1. CsKPdH2 (I4mm, #107): HLE17 direction-averaged hole mass m_h (harmonic mean) 2.471 m_e
2. In2Al3Sb5 (I-4m2): HSE calculated E_gap 1.37 eV